Simulation summary

SbVS4 (P3m1, no. 156) / PBE+D3(BJ) / net magnetic moment μ 0.2 μB per atom
AuBiAsCl (R3m) / DFT (PBE) / computed energy band gap 0.0 eV
SiO2 (P6422, no. 181), -1.5% uniaxial strain along [1-100] / DFT (PBEsol) / avg. transverse strain εT 0.485 %
HfTiTaN3 (P3m1, no. 156) / optB86b-vdW / DOS near EF (about ±0.2 eV) 0.395 states/eV per atom
AuNi6Al (P4/mmm, no. 123) / EAM (force field) (remark: without LO-TO splitting) / highest-frequency Γ mode without LO–TO splitting 315 cm⁻¹
CsCl-type CdAg / DFT (PBE) / DOS near EF (about ±0.2 eV) 0.262 states/eV per atom
HfWSe4 (Pc, no. 7) / PET-MAD-S 1.6 (machine-learned potential) / mean atomic volume 22 Å³ per atom
YH2 (Fm-3m), on the lattice of LaH2 / DFT-LDA / DOS near EF (about ±0.2 eV) 0.296 states/eV per atom / average Fermi velocity 5.303 10⁵ m/s
Zr8Co3Cu (C222, no. 21) / DFT (PBE) / a-axis lattice constant 5.369 Å / b-axis lattice constant 9.185 Å / c-axis lattice parameter 9.012 Å
SbAuNAs (R3m, no. 160), at 3 GPa / DFT (PBEsol) / a-axis lattice constant 3.845 Å / c-axis lattice parameter 18.65 Å / ρ_calc 8.504 g cm⁻³ / mean distance to the closest neighbouring atom 2.207 Å / average Sb-site bond length (first coordination sphere) 2.038 Å
AuSbPCl (P3m1) / PBE+D3(BJ) / a-axis lattice constant 3.580 Å / c-axis lattice parameter 17.25 Å / ρ_calc 6.682 g cm⁻³ / mean distance to the closest neighbouring atom 2.461 Å
Li5Cr4CoO10 (R-3m, no. 166) / PBE+U / maximum atom-resolved spin moment 2.950 Bohr magnetons
cubic perovskite CsSrF3 / PET-MAD-S 1.6 (machine-learned potential) / bulk modulus B0 44 GPa
spinel MgGa2O4 (Fd-3m, no. 227), -3% biaxial strain in the (001) plane, other dimensions held / DFT (PBE) / hole effective mass (harmonic mean over directions) 1.418 m_0 / E(ε) − E(0) 22.73 meV/atom / mean in-plane normal stress in the tension-positive convention -11.85 GPa
RuPtNiSi6 (P3m1, no. 156) / MACE-MPA-0 (machine-learned potential) / mean atomic volume 15 Å³ per atom
K2LuCuI6 (Fm-3m, no. 225) / DFT (PBEsol) (remark: without LO-TO splitting) / highest-frequency Γ mode without LO–TO splitting 146 cm⁻¹